DFT results

PBEsol on rescaled r2SCAN geometries predicts that (111) cleavage with Al replacing Cu atoms at the fracture plane in Cu (Fm3̄m) (Al areal density 4.52 nm⁻², i.e. 1 per 4 in-plane primitive cells, uncharged cell, interlayer spacing 2.06 Å at the cut) (remark: the same calculation in r2SCAN missed its lab check) has a change in the relaxed work of separation per Al atom (its segregation energy from the crystal to the new surface, negative if it embrittles) of -0.25 eV and a relative change in the relaxed work of separation (from the pure crystal's) of -5.4 %.
r2SCAN+rVV10//rev-vdW-DF2 gives the decomposition of adsorbed SiIOC(CH₃)(CHC(CH₃)(O)) to adsorbed SiOC(CH₃)(CHC(CH₃)(O)) and an adsorbed iodine atom on the silicon-terminated (011) surface of PtSi (indexed with b < a < c) (remark: not checked against measurements) a reaction energy (each species adsorbed separately) of 0.03 eV.
CCSD(T)//ωB97X-D3(BJ) gives the unimolecular gas-phase decomposition of Sc(NH₂) to Sc + NH₂ (remark: not checked against measurements; spin-contaminated) a bond dissociation energy at 0 K of 3.79 eV.
B3LYP-D4/C-PCM with no outer waters gives aqueous [Fe(H2O)6]²⁺ (octahedral, quintet) a O-H bond length of the most positive H of 0.971 Å, a zero-point energy of 380.4 kJ/mol and a coordination number of Fe of 6.
RPBE//rev-vdW-DF2 predicts that the loss of one O atom from adsorbed HCHO to the Al/Rh-terminated RhAl(110) surface, leaving CH₂* and O* has an activation barrier from the adsorbed reactant of 0.58 eV and an energy of the transition state relative to the gas-phase reactant of 0.11 eV.
r2SCAN with HSE06 band edges predicts that the P interstitial (Pᵢ) in zinc-blende GaAs (atoms exchanged with reservoirs of the pure elements) (remark: a lower state may be missing; not checked against measurements) has a formation energy with Fermi level in mid gap of 3.44 eV and a most stable charge with Fermi level in mid gap of 1 e.
r2SCAN + T-matrix and Boltzmann transport predicts that the Cu interstitial (Cuᵢ) in corundum (Al₂O₃) (+1 charge state, 1 × 10²⁰ defects per cm³, excluding scattering by free carriers, isotropic average) (remark: this method missed its lab check on dopants that give free carriers; the defect's scattering is probably a little low; rough, as an atom is too loosely held to be harmonic) has a lattice thermal conductivity at 300 K (free paths limited by boundaries to 20 nm) of 11.0 W/(m K), a lattice thermal conductivity at 300 K (free paths limited by boundaries to 100 nm) of 17.5 W/(m K) and a lattice thermal conductivity at 300 K (free paths limited by boundaries to 1000 nm) of 25.3 W/(m K).
HSE06 (partly with r2SCAN force constants) + T-matrix and Boltzmann transport predicts that a Se-on-O substitution (Se_O) in Ga1 In1 O4 Zn1 (R3m) (ordered cell, site: O, coordination: 1 Ga + 3 Zn, charge: 0, defect conc.: 1E+20 cm-3, directional avg.) (remark: the same calculation in r2SCAN missed its lab check; the real, disordered material conducts heat much less well) has a lattice thermal conductivity at 300 K (free paths limited by boundaries to 20 nm) of 4.97 W/(m K), a lattice thermal conductivity at 300 K (free paths limited by boundaries to 100 nm) of 8.09 W/(m K) and a lattice thermal conductivity at 300 K (free paths limited by boundaries to 1000 nm) of 13.2 W/(m K).
ωB97X-D3(BJ) (ωB97X-V for some structures) predicts that the gas-phase oxidative addition Ru(PhEt) + H2O → RuH(PhEt)(OH) (PhEt: ethylbenzene) has a reaction entropy at 298 K and 1 bar of -165.3 J/(mol K) and a zero-point contribution to the reaction enthalpy of 8.3 kJ/mol.
a mean-field microkinetic model on optB88-vdW//rev-vdW-DF2 (worse than guessing on published processes) gives thermal ALD of Al3Ti on Al-terminated Al3Ti(110) from Ti(N(CH3)2)2Cl2, then Al(C2H5)3 (doses: 10 Pa for 2 s then 100 Pa for 10 s, with 5 s purges) (remark: this model missed its lab check; growth from the precursor alone may be false; the model has no sink for the precursor's carbon, so any that stays limits growth; saturation is unsure, as dense layers rebuild the surface; no growth of Al3Ti, with solid TiC favoured; that may be false, as this functional puts deposition too far uphill) a net Al growth per cycle (100 °C) of 0.00 atoms/nm² and a net Ti growth per cycle (100 °C) of 0.00 atoms/nm².
r2SCAN with HSE06 band edges + a hydrogenic model with r2SCAN's band mass gives an O-on-N substitution (O_N) in w-InN (remark: an unsure finite-size correction; this method missed its lab check) a transition level above valence band (+1/0) of 0.67 eV and a transition level below conduction band (+1/0) of 0.01 eV.
r2SCAN-D4//ωB97X-D3(BJ) predicts that the gas-phase dissociative ionization e⁻ + GeMe3(CH2Ph) → GeMe3⁺ + CH2Ph + 2 e⁻ (remark: not checked against measurements) has a thermochemical threshold energy at 0 K of 9.04 eV.
r2SCAN-D4//ωB97X-D3(BJ) predicts that the gas-phase dissociative ionization e⁻ + BHFCl → BHF + Cl⁺ + 2 e⁻ (remark: not checked against measurements) has a thermochemical threshold energy at 0 K of 18.25 eV.
PBE0-D3(BJ) gives the gas-phase reaction Ru(thd)2(CO)2 → Ru(thd)2(CO) + CO (thd: 2,2,6,6-tetramethyl-3,5-heptanedionato) a Ru-C distance to the leaving ligand in the reactant of 1.862 Å, a total Wiberg-Mayer bond order to the leaving ligand of 1.06, a relaxed force constant of the bond that breaks of 316 N/m, a Bader charge on the leaving ligand in the reactant of -0.12 e and an electronic dissociation energy to unrelaxed fragments of 228 kJ/mol.
PBEsol on r2SCAN geometries gives an extra La atom in amorphous silicon oxycarbide with 9% C and no H (charge +3, Fermi level at mid-gap, mean over cells' lowest sites) (remark: not checked against measurements; the glass is a bond-switching model) a solution energy (against bulk La) of -0.26 eV and a solution energy (against a free La atom) of -5.00 eV.
HSE06 (partly with r2SCAN force constants) + T-matrix and Boltzmann transport predicts that a Si-on-Ga substitution (Si_Ga) in zinc-blende GaSb (charge state +1, free-carrier scattering neglected, defect concentration 1 × 10²⁰ cm⁻³) (remark: the same calculation in r2SCAN missed its lab check on dopants that give free carriers; the defect's scattering is probably a little low) has a reduction of the lattice thermal conductivity at 300 K of 15 % and an added thermal resistivity at 300 K of 4.3 m K/kW.
ωB97X-D3(BJ) gives gaseous AlBr2I⁺ (doublet, cation of: dibromoiodoaluminium) a shortest Al-Br distance (center to ligand) of 2.160 Å, a longest Al-Br distance (center to ligand) of 2.231 Å, a Al-I distance of 2.502 Å, a Br-Al-Br angle of 142 degrees, a smallest Br-Al-I angle of 85 degrees and a largest Br-Al-I angle of 133 degrees.
r2SCAN-D4/SMD//B3LYP-D4 with no outer waters gives [PtCl₃(H₂O)]⁻ + Cl⁻ = [PtCl₄]²⁻ + H₂O (aqueous) (remark: the same calculation in ωB97M-V/SMD missed its lab check; the method's mean absolute error on like measurements is 8.8 log units) a log10 of the binding constant at 25 °C of 7.0.
r2SCAN+rVV10 predicts that a freestanding HfO₂ membrane with (100) faces and 6 cation layers, derived from the antipolar orthorhombic Pbca polymorph (HF adsorbed on both surfaces at 2 per 26 Å² each, indexed to lattice parameters 10.0, 5.2 and 5.0 Å) (remark: not checked against measurements) has a change from the bulk in the spacing between cation layers 1 and 2 (counted from the surface, mean of both faces) of 0.0 %, a change from the bulk in the spacing between cation layers 2 and 3 (counted from the surface, mean of both faces) of 0.0 % and a change from the bulk in the spacing between cation layers 3 and 4 (counted from the surface, mean of both faces) of 0.1 %.
r2SCAN meta-GGA gives SiC (F-43m) (in tension along [100], other stresses relaxed) a true tensile stress (at 30% tensile strain) of 95.3 GPa, a true tensile stress (at 32.5% tensile strain) of 97.8 GPa, a true tensile stress (at 35% tensile strain) of 98.4 GPa, a true tensile stress (at 37.5% tensile strain) of 96.9 GPa and a true tensile stress (at 40% tensile strain) of 94.5 GPa.
transition-state theory on r2SCAN+rVV10 gives the etch step (*O)3SiF + CH2F2(g) → (*O)2SiF2 + *OCH2F (CH2F2 breaking the Si-O back bond) on OH-terminated amorphous SiO₂ (4.1 OH nm⁻²) (Si site, starting coordination 1 F (1.58 Å) + 3 O (1.60, 1.61, 1.63 Å), rupture of the 1.63 Å bond, lateral cell area 1.45 nm²) (remark: this method missed its lab check on barriers; a lower path may exist; one patch of a glass that a learned potential made; one site of one small amorphous model; the reference surface relaxed to a lower form; the surface is metastable, as it has a lower form) a log10 of the rate of crossing the barrier in s⁻¹ (from the gas at 1 Torr, per free site, 25 °C) of -33.6, a log10 of the rate of crossing the barrier in s⁻¹ (from the gas at 1 Torr, per free site, 250 °C) of -18.3, a log10 of the rate of crossing the barrier in s⁻¹ (from the gas at 1 Torr, per free site, 600 °C) of -9.9, a log10 of the rate constant of crossing the barrier in s⁻¹ (from the adsorbed state, 25 °C) of -29.6, a log10 of the rate constant of crossing the barrier in s⁻¹ (from the adsorbed state, 250 °C) of -11.7 and a log10 of the rate constant of crossing the barrier in s⁻¹ (from the adsorbed state, 600 °C) of -2.1.
r2SCAN+rVV10 predicts that the reaction RuO4 → RuO2* + O* + O* (in which further bonds part too) on bare TiN(100) (1.16 nm² cell) (remark: this method missed its lab check on barriers; a higher saddle may lie on the way; other bonds change too; the adsorbed molecule has a nearly broken bond) has an activation barrier (from the adsorbed state) of 1.77 eV.
LAK on r2SCAN geometries predicts that an O atom (bonded to 2 In and 2 Ga at 1.82 to 2.26 Å) in a-In–Ga–Zn–O with cation ratio In:Ga:Zn = 2:2:1 (defect-free, melt-quenched sample 5) (remark: such values missed their lab check; a learned potential made the glass) has a quadrupole coupling C_Q of ¹⁷O of -2.82 MHz.
DFT (PBEsol) predicts that sphalerite-type AlN with Y occupying 50% of the cation sublattice (fully relaxed, single Al₂₄Y₂₄N₄₈ SQS) (remark: the same calculation in HSE06 missed its lab check) has a calculated band gap (counting any defect levels) of 2.2 eV.